Computed values

5-layer WSe2 stacked AbA BcB AbA BaB CbC from bottom to top, stacking notation starts at the bottom, capitals mark anions by rev-vdW-DF2 (remark: not checked against measurements; sensitive to the choice of valence shells) -> interlayer binding energy (per interface) 22.64 meV/Å²